DFT results

When the reaction Mo(CO)6 → Mo(CO)5* + CO* at a full inhibitor layer of 1-hexyne (bound by BuCCH → C6H9* + ½ H2; 5.6 per nm²) on TiN(100) (clean surface) (surface cell area 1.78 nm², p = 10 Pa) is calculated with transition-state theory on r2SCAN+rVV10 (remark: not checked against measurements; from a constrained structure, not a true saddle; the inhibitors move aside, over an unknown barrier; with estimated vibrations), the log10 of the fraction of impinging molecules that react at 250 °C is -41.0.